Computed values

At the r²SCAN molecular dynamics level, one impact of a neutral 25 eV He atom on bare Si(100), with buckled dimers (p(2×2)) (incident along the normal, on a line that passes 1.79 Å from Si at the top and 0.84 Å from Si 1.4 Å below the top, slab at 0 K, depths below the host's highest atom, negative above it) (remark: one trajectory, not a mean) shows a gain in potential energy (at 453.6 fs) of 7.94 eV. According to r²SCAN molecular dynamics, one impact of a neutral 8 eV He atom on pristine W(100) (perpendicular impact on a slab at 0 K, lateral offsets of 1.63 Å from an uppermost W and 1.06 Å from W lying 1.5 Å below the top, depth positive below the highest host atom) (remark: one trajectory, not a mean) has a gain in potential energy (at 0.7 fs) of 0.04 eV, a gain in potential energy (at 4 fs) of 0.16 eV, a gain in potential energy (at 7.4 fs) of 0.46 eV, a gain in potential energy (at 10.8 fs) of 1.16 eV, a gain in potential energy (at 14.6 fs) of 2.67 eV and a gain in potential energy (at 19 fs) of 4.49 eV. At the r²SCAN molecular dynamics level, one impact of a neutral 4 eV Xe atom on pristine Pt(111) (incidence angle 45° from the surface normal, impact parameters 0.94 and 1.90 Å to two top-layer Pt atoms, slab at 0 K, depth measured from the topmost host atom, positive inward) (remark: the total energy wasn't well conserved; one trajectory, not a mean) shows a gain in potential energy (at 461.1 fs) of 0.64 eV. At the r²SCAN molecular dynamics level, the recoil ejection of Cl from the surface of initially bare monoclinic HfO2(-111), then modified (O replaced by 2 Cl: 0.8 per nm²) (single trajectory, Cl bonded to 2 Hf atoms of the slab and 0.20 Å lower than the highest atom, given 6.731 eV of kinetic energy along the outward normal, 1.31 nm² supercell, T = 0 K) (remark: the fragment may still share charge with the slab where its flight was stopped) shows a gain in potential energy (at 8.86 fs) of 0.65 eV, a gain in potential energy (at 18.65 fs) of 1.74 eV, a gain in potential energy (at 27.64 fs) of 2.56 eV, a gain in potential energy (at 39.58 fs) of 3.33 eV, a gain in potential energy (at 52.81 fs) of 3.89 eV and a gain in potential energy (at 64.81 fs) of 4.23 eV. At the r²SCAN molecular dynamics level, one impact of a neutral 25 eV Ar atom on rearranged form of amorphous SiO2 with F (incident along the normal, on a line that passes 0.81 Å from F at the top and 1.47 Å from Si 1.3 Å below the top, slab at 0 K, depths below the host's highest atom, negative above it) (remark: the total energy wasn't well conserved; one trajectory, not a mean; a learned potential made the glass) shows a gain in potential energy (at 564.2 fs) of 7.46 eV.